First-principles data

w-Al₀.₆₇Sc₀.₃₃N(0001) capacitor (W(110) electrodes, shorted, V = 0), 8 cation planes thick, ordered alloy with zigzag chains of the rarer cation, bcc W strained to fit the film, abrupt single-domain model, with 1/3 N removed for each outermost cation at its top interface, polarized toward the top interface
functional: PBEsol with a finer k-mesh on r²SCAN+rVV10 geometries
remark: not checked against measurements; includes any change in the interface's reconstruction
energy change from the stoichiometric interface (relative to N2 at 0 K, uncorrected): 2.71 eV per N removed